- ScAl$_{16}$N$_{17}$ (Cmc2$_{1}$): DFT (r2SCAN) (remark: without LO-TO splitting) highest optical phonon frequency at Γ 910 cm⁻¹
- Ti2V3O10 (Pmn21): r2SCAN+U (remark: without LO-TO splitting) highest optical phonon frequency at Γ 818 cm⁻¹
- HfO(SeO3) (Pnma): r2SCAN+D4 (remark: without LO-TO splitting) highest optical phonon frequency at Γ 974 cm⁻¹
- Al2Ti3Si2O13 (P312): DFT (r2SCAN) (remark: without LO-TO splitting) highest optical phonon frequency at Γ 1223 cm⁻¹
- Ti$_{3}$GeO$_{8}$ (P2): hybrid DFT (HSE06) (remark: without LO-TO splitting) highest optical phonon frequency at Γ 832 cm⁻¹
- CuFe$_{2}$InSe$_{4}$ (I-42m): r2SCAN+U (remark: without LO-TO splitting) highest optical phonon frequency at Γ 225 cm⁻¹
- Cu$_{3}$In$_{2}$AlO$_{6}$ (C2/m): DFT (r2SCAN) (remark: without LO-TO splitting) highest optical phonon frequency at Γ 707 cm⁻¹
- BiIn$_{2}$Te$_{4}$ (I4/m): r2SCAN+rVV10 (remark: without LO-TO splitting) highest optical phonon frequency at Γ 193 cm⁻¹